DFT results

Task: estimate the PBEsol result for a (001) surface slab of lead selenide PbSe (film thickness ~9 Å).
Answer: cell parameter a 4.363 Å, ⟨d$_{NN}$⟩ 2.950 Å and geometric thickness (center to center of the outermost atoms) 5.970 Å